Calculated properties

Task: estimate the HSE06 result for a defect pair of a substitutional Si impurity at the Ga site and a Ga monovacancy in wurtzite gallium(III) nitride (charge 0, spin 1, about C1 symmetry, nucleus: Ga with 4 N at 1.93 to 1.95 Å, 3.89 Å from the atom with the most spin) (remark: the ground state is unsure).
Answer: CQ(⁶⁹Ga) 9.97 MHz, asymmetry parameter of the electric-field-gradient (EFG) tensor 0.79, net unpaired spin inside the atomic Voronoi polyhedron -0.002 electrons, atomic s spin population ρs (PAW sphere) -0.005 electrons, PAW-sphere p spin population of the atom -0.010 electrons and d-projected spin magnetization within the atom's PAW sphere 0.010 electrons

Task: estimate the r2SCAN+rVV10 result for a freestanding TiO2 thin film with (001) surfaces and 3 cation layers derived from the orthorhombic α-PbO2-type structure (Pbcn) (indices based on a 4.5 × 5.5 × 4.9 Å unit cell, bare surfaces) (remark: this method missed its lab check).
Answer: surface relaxation of the metal-layer spacing d_1,2 compared with the bulk crystal (first layer outermost, mean of both surfaces) -1.6 %

Task: estimate the ωB97M-V//ωB97X-D3(BJ) result for the gas-phase dissociation MeNHNH2⁺ → CH3NNH2 + H⁺ (parent molecule: methylhydrazine) (remark: not checked against measurements).
Answer: energy of dissociation at 0 K 9.26 eV

Task: estimate the rev-vdW-DF2 result for Cu(CF3C(O)CC(CF3)O)(vtms) adsorbed on Al-terminated θ-CuAl2(001) (vtms: vinyltrimethylsilane, SiC5H12).
Answer: net atoms-in-molecules (AIM) charge of the adsorbate -4.87 e, ΔΦ upon adsorption (1 adsorbate per 1.83 nm²) 0.48 eV and highest harmonic wavenumber of the adsorbate 3013 cm-1

Task: estimate the ωB97M-V//PBE0-D3(BJ) result for the gas-phase reaction VCl3(NH2) → VCl3 + NH2 (remark: not checked against measurements; unsure, as CCSD(T) disagrees).
Answer: BDE_298 266.7 kJ mol⁻¹, ΔG (298 K, 1 bar) 222 kJ mol⁻¹, ΔG (500 K, 1 bar) 191 kJ mol⁻¹ and ΔG (700 K, 1 bar) 162 kJ mol⁻¹

Task: estimate the scalar-relativistic r2SCAN result for a neutral C atom interacting with a neutral Ar atom in vacuum (spin-polarized (unrestricted), lowest state found).
Answer: number of spin-up minus spin-down electrons with the atoms 2.4 Å apart 2

Q: What does scalar-relativistic r2SCAN give for a neutral Ta atom interacting with a neutral Tl atom in vacuum (lowest electronic state found, interaction energy divided by the bare nuclear Coulomb repulsion) (remark: not checked against measurements; lacks spin-orbit coupling, which matters here)?
A: The screening function of the repulsive pair potential at 2 Å is 9.87e-05, the screening function of the repulsive pair potential at 2.2 Å is 1.71e-05, the screening function of the repulsive pair potential at 2.4 Å is -2.5e-05 and the screening function of the repulsive pair potential at 2.6 Å is -4.83e-05.

Q: What does ωB97M-V//r2SCAN+rVV10 give for the reaction O-H* + Ti(OiPr)4 → O-Ti(OiPr)3* + iPrOH (first ligand exchange) on Ge(100) (2×1) dimer surface, one OH and one H per dimer, OH on the same-side atom of successive dimers (lateral cell area of 1.28 nm²) (remark: not checked against measurements)?
A: The energy of adsorption before reaction, with negative values for bound states is -1.35 eV, the E(separated products) − E(separated reactants) is -0.90 eV, the reaction energy from separated reactants to separated products, best site found is -0.97 eV, the reaction energy from separated reactants to adsorbed products, before desorption is -1.45 eV and the product desorption energy is 0.55 eV.

Q: What does scalar-relativistic CCSD(T) give for an isolated pair of neutral N and Si atoms (lowest electronic state found, classical scattering by the repulsive part of the potential, by centre-of-mass energy) (remark: not checked against measurements; the basis may hold a barely bound electron too tightly)?
A: The momentum-transfer cross section at 3000 eV is 0.156 Å².

Task: estimate the r2SCAN on HSE06 geometries result for a defect pair of Al on a lattice site and an O interstitial in elemental silicon-I (charge 0, spin 1/2, about Cs symmetry, nucleus: Si with 3 Si at 2.31 to 2.34 Å and 1 Al at 2.55 Å, with the most spin) (remark: this charge is never the stable one; probably depends on the cell's size; sensitive to the k-mesh; the isotropic part lacks core polarization).
Answer: Si-29 contact hyperfine constant -46.7 MHz and A_dip(²⁹Si) (A∥ = A_iso + 2A_dip) -27.7 MHz

Q: What does PBEsol ΔSCF on r2SCAN+rVV10 geometries give for a Cl atom (bonded to Hf; accepting an H bond from O) of intact adsorbed HfCp2Cl2 on a-Al2O3 with OH coverage of 7.2 nm⁻² (surface coverage 0.90 nm⁻²) (remark: not checked against measurements; one small patch, and a learned potential made the glass; the surface is metastable, as it has a lower form)?
A: The core-level Cl 2p3/2 binding-energy shift (relative to Cl bonded to Hf in gaseous HfCp2Cl2) is -1.16 eV.

Task: estimate the HSE06 result for a substitutional Ga impurity at the Zr site in polar orthorhombic zirconium oxide (remark: this charge state isn't settled).
Answer: shortest Ga–O bond length, q = +1 1.86 Å, off-centre displacement of the Ga atom at charge +1 0.40 Å, shortest Ga–O bond length, q = -1 1.95 Å, off-centre displacement of the Ga atom at charge -1 0.20 Å, shortest Ga–O bond length, q = -3 2.15 Å and off-centre displacement of the Ga atom at charge -3 0.16 Å

Q: What does r2SCAN+rVV10//rev-vdW-DF2 give for MoO(OH)I2* → MoO2I2* + H* on Mo(321) (remark: this method puts whole depositions too far uphill; a bond is so stretched that an adsorbate may be little more than its pieces)?
A: The reaction energy at infinite separation of the adsorbed species is -0.82 eV.

Task: estimate the optB88-vdW//rev-vdW-DF2 result for the reaction Ru(acac)2(CO)2* → Ru(acac)2(CO)* + CO* on Ru(0001) precovered with 1.3 acac per nm² (1.59 nm² cell, acac: acetylacetonate) (remark: the same calculation in rev-vdW-DF2 missed its lab check on clean surfaces' barriers).
Answer: ETS − EIS, with the adsorbed reactant as initial state 0.41 eV and ΔΔE_TS (covered − clean, each vs. gas phase) 0.19 eV

Task: estimate the LAK on r2SCAN geometries result for a Ga atom (neighbours O at 1.82, 1.85 and 1.86 Å; nearest metal Ga at 2.90 Å; 2.0 Å from the defect) with the most spin in its sphere at an O vacancy (charge +1; the missing O was bonded to 2 Ga and 1 Zn; nearest metals Ga at 1.8 Å, Ga at 2.0 Å, Zn at 2.6 Å, Zn at 3.0 Å and Zn at 3.4 Å) in a-GaZnO (Ga:Zn = 1:5) (remark: not checked against measurements; a learned potential made the glass; the isotropic part lacks core polarization; this form is never the stable one in HSE06).
Answer: A_iso(⁶⁹Ga) 794 MHz, ⁶⁹Ga principal hyperfine coupling (smallest in magnitude) 738 MHz, intermediate-magnitude ⁶⁹Ga A-tensor principal component 740 MHz and largest-magnitude ⁶⁹Ga A-tensor principal component 904 MHz

Task: estimate the r2SCAN+rVV10 result for an unsupported (-201) thin film of β-phase (C2/m) Ga2O3 with a thickness of 6 cation layers (indexing cell 12.2 × 3.0 × 5.8 Å, surface cell 2×1, HCl coverage per face: 2 per 45 Å²) (remark: not checked against measurements).
Answer: mean bond distance for surface chlorine with 1 nearest-neighbour cation 2.14 Å, ⟨q_Bader⟩ for surface Cl coordinated by 1 cation -0.58 e, mean cation–O bond length for 3-coordinate O at the surface 1.89 Å, mean Bader charge of 3-coordinate oxygen at the surface -1.30 e, average bond length d_avg between surface OH and its 3 coordinating cations 2.07 Å and mean net Bader charge of OH bridging 3 cations at the surface -0.65 e

Q: What does LAK give for cubic Pd3TlH in Pm-3m (geometry optimized at the r²SCAN level)?
A: The Sharvin conductance per unit area through the (001) plane is 0.145 ×10¹⁵ S/m², the Sharvin conductance per unit area through the (110) plane is 0.150 ×10¹⁵ S/m² and the Sharvin conductance per unit area through the (111) plane is 0.154 ×10¹⁵ S/m².

Q: What does HSE06 on r2SCAN geometries give for an In atom (bonded to 6 O; 2.22 Å from the defect) at an O vacancy (charge +2; the missing O was bonded to 4 In; nearest metals In at 2.1 Å, In at 2.2 Å, In at 2.6 Å, In at 2.9 Å and In at 3.5 Å) in amorphous In-Ga-Zn oxide (In:Ga:Zn = 2:1:1) (remark: such values missed their lab check, which had only other elements; a learned potential made the glass)?
A: The C_Q (e²qQ/h) of ¹¹⁵In is 250 MHz.

Q: What does scalar-relativistic r2SCAN give for an isolated pair of neutral Ne and Mn atoms (lowest electronic state found, the interaction energy over the bare nuclei's repulsion) (remark: not checked against measurements)?
A: The screening function of the repulsive pair potential at 0.9 Å is 0.0179, the screening function of the repulsive pair potential at 1 Å is 0.0128, the screening function of the repulsive pair potential at 1.1 Å is 0.00901, the screening function of the repulsive pair potential at 1.2 Å is 0.00630, the screening function of the repulsive pair potential at 1.3 Å is 0.00448 and the screening function of the repulsive pair potential at 1.4 Å is 0.00307.

Q: What does ωB97M-V//ωB97X-D3(BJ) give for gaseous GeCl(OMe) (name: chloro(methoxo)germanium)?
A: The weight of Ge-centered 4p orbitals in the relaxed anion's excess-electron orbital is 88 %, the weight of Cl-centered 3p orbitals in the relaxed anion's excess-electron orbital is 5 % and the RMS radius of the excess-electron orbital in the relaxed anion is 2.0 Å.

Task: estimate the rev-vdW-DF2 result for CHNH2* → CNH2* + H* on Al/Ir-terminated IrAl(110).
Answer: C-H bond length in the transition state (breaking bond) 1.30 Å, magnitude of the imaginary frequency at the transition state in the rigid-slab approximation 274 cm-1, Bader charge on the adsorbate in the transition state (net) -0.14 e and zero-point energy correction to the forward activation energy -0.14 eV

Task: estimate the a mean-field microkinetic model on r2SCAN+rVV10//rev-vdW-DF2 (worse than guessing on published processes) result for thermal ALD of Al3Ti on Al-terminated Al3Ti(110) from TiBr4, then Al(N(CH3)2)3, then H2 (doses: 10 Pa for 2 s then 100 Pa for 10 s then 100 Pa for 10 s, with 5 s purges) (remark: this model missed its lab check; saturation is unsure, as dense layers rebuild the surface; etching, with solid TiC favoured; that may be false, as this functional puts deposition too far uphill; the amount may depend on the film's assumed reach).
Answer: net Al atom uptake per ALD cycle at 300 °C -11 atoms/nm² and net Ti atom uptake per ALD cycle at 300 °C -3.8 atoms/nm²

Q: What does transition-state theory on ωB97M-V//r2SCAN+rVV10 give for (2,4-dimethylpentadienyl)(ethylcyclopentadienyl)ruthenium adsorbed on a full inhibitor layer of butylphosphonic acid (bound by BuPO3H2 + OH* → PC4H10O3* + H2O; 0.7 per nm²) on SiOCH model surface of methylated a-SiO2 (2.8 Si-CH3/nm², 1.4 OH/nm²) (supercell area 1.45 nm², p_gas = 10 Pa) (remark: not checked against measurements; one patch of a glass that a learned potential made; the slab may have a lower form; with estimated vibrations)?
A: The log10 of the equilibrium fractional coverage of the molecular (non-dissociated) precursor state at 250 °C, ignoring its reactions is -6.6.

Task: estimate the r2SCAN+rVV10 result for one Co atom on free-standing monolayer h-BN with a 21.8° tilt boundary of pentagons and heptagons, with B-B bonds (at the transition state for passing through).
Answer: atom height above the monolayer mid-plane 0.29 Å, Bader charge on the Co atom 0.35 e, Hirshfeld moment on Co 1.02 μ_B, total magnetization 1 μ_B, minimum Co–N distance 1.74 Å and minimum Co–B distance 1.81 Å

Q: What does PBE0-D3(BJ) give for gaseous WF4Cl2?
A: The total dipole moment is 0.00 D, the E_HOMO is -10.36 eV, the calculated HOMO-LUMO energy gap is 5.43 eV, the E_ZPE is 32.3 kJ mol⁻¹, the S°(298 K) is 383 J/(mol K) and the strongest IR band position (harmonic) is 700 cm-1.

Task: estimate the r²SCAN result for an O atom (bonded to 3 In and 1 Ga; 2.78 Å from the defect) at an O vacancy holding two H (charge 0; as two H on metals; the missing O was bonded to 2 In and 1 Ga; nearest metals Ga at 1.8 Å, In at 2.3 Å, Zn at 2.8 Å, In at 2.9 Å and Zn at 3.5 Å) in amorphous InGaZnO4 (cooled at 270 K/ps) (remark: such values missed their lab check; a learned potential made the glass; includes a lasting rearrangement of the glass).
Answer: C_Q (e²qQ/h) of ¹⁷O 2.79 MHz and EFG tensor asymmetry 0.31

Q: What does r2SCAN with HSE06 band edges give for a W interstitial in ferroelectric lithium metatantalate in R3c (remark: a lower state may be missing; an unsure finite-size correction; the guest may have taken a host atom's site)?
A: The zero-phonon line for hole capture in charge state +5 is 3.07 eV, the relaxation energy E_rel (hole capture, initial charge +5) is 1.15 eV, the average phonon energy for hole capture in charge state +5 is 75 meV, the lower-bound Huang-Rhys factor for capture of a hole by the defect with charge +5 is 15.3, the classical barrier for nonradiative hole capture in charge state +5 is 0.81 eV and the PL FWHM (300 K, hole capture, initial charge +5) is 0.73 eV.

Q: What does ωB97M-V/C-PCM//B3LYP-D4 give for the aqueous cleavage of the Sb-O bond of Sb(OH)2-OSb(OH)2 (a cluster model of the native oxide of a III-V compound of Sb) by water (pure water, 3 explicit water molecules added, via the associative pathway) (remark: this method missed its lab check; in ωB97M-V/SMD it lies below a neighboring minimum, so is no barrier from that side)?
A: The TS2 free energy referenced to the free reactants (H-transfer step, T = 25 °C) is 56.5 kJ mol⁻¹.

Q: What does harmonic transition-state theory on rev-vdW-DF2 give for the reaction CN* → C* + N* on Si-terminated TiSi(210) (axes b < c < a) (remark: this method missed its lab check on barriers; the surface itself rearranges)?
A: The log10 of the reverse reaction rate per site in s⁻¹ at unit coverages and 300 °C is -1.5.

Task: estimate the RPBE-D3//r2SCAN+rVV10 result for SiMe3(OMe) adsorbed on diamond(100)-(2×1), with one H on each dimer atom (molecular adsorption, coverage 0.99 nm⁻²) (remark: not checked against measurements).
Answer: ΔE_ads (negative means binding) -0.42 eV

Q: What does HSE06 give for interstitial W in HfSiO4 in I41/amd?
A: The shortest W–O bond length, q = +6 is 1.75 Å, the shortest W–O bond length, q = +5 is 1.75 Å, the shortest W–O bond length, q = +3 is 2.02 Å, the shortest W–O bond length, q = +2 is 2.08 Å, the shortest W–O bond length, q = +1 is 2.15 Å and the shortest W–O bond length, q = 0 is 2.17 Å.

Q: What does r2SCAN-D4//ωB97X-D3(BJ) give for MoF6 + SiH2Cl2 → MoClF5 + SiH2ClF (gas-phase ligand exchange) (remark: not checked against measurements)?
A: The H(TS) − H(separated reactants) at 298 K on the singlet (S = 0) surface is 97.7 kJ mol⁻¹.